compound	space group	system	method	remark	result	lab value
Nb36Ga17SiC18	P-6m2	-	r2SCAN meta-GGA	-	V/N 14.4 Å^3/atom	-
Fe₃Mg₄O₄₈P₁₆Sr	P1̄, triclinic	-	r2SCAN+U	-	formation energy from the elements -2.54 eV per atom	-
NaLuTi2O6	Pmc21	-	r2SCAN meta-GGA	-	mass density 5.96 g/cm3; signed distance to the hull of all other phases (positive above) -25 meV atom⁻¹; cohesive energy 6.51 eV per atom	-
Bi₄Se₇Si	P3̄m1, trigonal	Na interstitial	a hydrogen-like model (on r2SCAN+rVV10's band mass)	a hydrogen-like estimate	position of the defect's donor level below E_CBM 0.00 eV; energy separation between the deepest defect level and the nearest band edge 0.00 eV	-
B₄Nb₂Ta	Immm, orthorhombic	S interstitial	r2SCAN meta-GGA	-	S–host binding energy for a single guest atom -7.62 eV; relaxation volume of one S interstitial 20.4 Å^3; net spin moment change of the simulation cell after inserting one sulfur atom 0.00 μ_B	-
BiTe₂	C2/m, monoclinic	(201) surface	r2SCAN+rVV10	may be polar	surface formation energy 0.42 J m⁻²	-
MgCd2ZnSe4	I-4	(103) surface	r2SCAN+rVV10	-	surface formation energy 0.70 J m⁻²	-
Heusler Ni2NbGa	Fm-3m	(110) surface, no spin	r2SCAN meta-GGA	-	work function φ 4.38 eV	-
BBeTa	P6₃/mmc, hexagonal	(112̄4) surface	r2SCAN meta-GGA	-	surface formation energy 3.69 J m⁻²	-
Cd₃HgTe₄	P4̄3m, cubic	-	DD-r2SCANH with spin-orbit coupling	-	theoretical bandgap 1.00 eV	Cd0.75Hg0.25Te (alloy, F-43m): optical gap = 1.03 eV (film, electrodeposited, annealed at 300 C, optical absorption)
CuS₃Sb	P2₁/c, monoclinic	neutral Sb vacancy, Sb-rich growth conditions	r2SCAN+rVV10	-	ΔEf 1.36 eV	-
Cu₂NdSn₂	C2/m, monoclinic	(201) surface	r2SCAN+rVV10	-	work function φ 4.41 eV	-
SSeSi	P2₁/c, monoclinic	H interstitial	r2SCAN+rVV10, against HSE06's band edges	-	energy separation between the deepest defect level and the nearest band edge 1.73 eV; position of the defect's donor level below E_CBM 1.73 eV; EA − EV 1.96 eV; formation energy of H_i⁺ at the VBM 0.04 eV	-
GeSi₃Ti₂	C222₁, orthorhombic	-	DFT-LDA	-	magnetic moment per atom 0.00 μ_B/atom	-
Ag₂S₃Te	Cc, monoclinic	-	r2SCAN+rVV10	-	magnetic moment per atom 0.00 μ_B/atom	-
NdInO3	Pnma	-	r2SCAN meta-GGA	4f moments left out	magnetic moment per atom 0.00 μ_B/atom	-
Pr2Cu2Sn3	Cmcm	-	r2SCAN+rVV10	-	V/N 23.2 Å^3/atom	-
BaCoSi2	Pmmn	-	r2SCAN meta-GGA	-	magnetic moment per atom 0.00 μ_B/atom	-
Mg7SnMo16O32	I-42m	-	r2SCAN+U	-	mass density 5.63 g/cm3; signed distance to the hull of all other phases (positive above) 17 meV atom⁻¹	-
BTa₄Te₈	Pbam, orthorhombic	(210) surface	r2SCAN+rVV10	-	surface formation energy 0.44 J m⁻²	-
SrPdCu	Pnma	(102) surface	r2SCAN meta-GGA	-	work function φ 2.68 eV	-
Co8Ni3	C2/m	(31-2) surface	r2SCAN meta-GGA	-	surface formation energy 2.28 J m⁻²	-
SScSe	P1̄, triclinic	-	r2SCAN meta-GGA	-	V/N 21.5 Å^3/atom	-
BCu₂GaO₄	I4̄, tetragonal	-	HSE06 hybrid DFT	-	theoretical bandgap 1.58 eV	-